Computed values

C6H18Cr2N12 (R-3)
functional: r²SCAN
largest local magnetic moment (spin contribution): 2.699 μ_B

LaCN₂Cl (P2₁/m, monoclinic), (001) biaxial strain, ε = -3.6%
functional: revTPSS
average electron effective mass: 1.27 m0

RbAuH₂S₂ (Pm, monoclinic)
functional: r²SCAN
mean atomic volume: 22.0 Å³ per atom

Pd₃Ag₂Pb (Cmmm, orthorhombic)
functional: r²SCAN
density ρ: 12.02 g cm⁻³
mean nearest-neighbor separation: 2.806 Å
lattice parameter a: 4.264 Å
lattice parameter b: 12.54 Å
lattice parameter c: 3.836 Å
average distance from the Pb site to its 12 nearest neighbors: 2.913 Å

Rb₂MnBr₄ (Fmmm, orthorhombic)
functional: HSE
largest local magnetic moment (spin contribution): 4.513 μ_B

Mg₂MnN₃ (P1̄, triclinic)
functional: r²SCAN
net magnetization: 0.00 μ_B/atom

PbRuO3 (P21/m), at 4 GPa
functional: rVV10
remark: doubtful: the gap is so narrow that the bands may be inverted
average electron effective mass: 2.99 m0

Pt₃Co₂ (Cmmm, orthorhombic)
functional: LDA
density of electronic states g(E) within roughly 0.2 eV on either side of the Fermi level: 1.080 states/eV per atom
spin polarization near the Fermi level: -58.42 %
largest local magnetic moment (spin contribution): 1.876 μ_B

Fe₄Ir₂GaSi (P4̄m2, tetragonal)
functional: HSE
net magnetization: 1.61 μ_B/atom

WPt₂Se₄STe (Cm, monoclinic)
functional: SCAN
density of electronic states g(E) within roughly 0.2 eV on either side of the Fermi level: 0.344 states/eV per atom

La₂CrCu₃P₄ (P4̄m2, tetragonal)
functional: optB88-vdW
remark: doubtful
density of electronic states g(E) within roughly 0.2 eV on either side of the Fermi level: 0.354 states/eV per atom

TiPtGe (P4/nmm, tetragonal), ε_biax = +2.25% in the (001) plane, all other strains zero
functional: HSE
density of electronic states g(E) within roughly 0.2 eV on either side of the Fermi level: 0.250 states/eV per atom

ScAgZrSe₄ (Imma, orthorhombic)
functional: vdW-DF-cx
remark: doubtful: the gap is so narrow that the bands may be inverted
hole eff. mass (directional harmonic avg.): 0.266 m0

Ru7Ir (P4/mmm)
functional: LDA
net magnetization: 0.33 μ_B/atom

CsMoSeO6 (P312), on the lattice of CsMoTeO6
functional: SOGGA
density of electronic states g(E) within roughly 0.2 eV on either side of the Fermi level: 0.178 states/eV per atom

La₂Se₂HF (P6̄m2, hexagonal)
functional: HSE
heat of formation: -2.48 eV/atom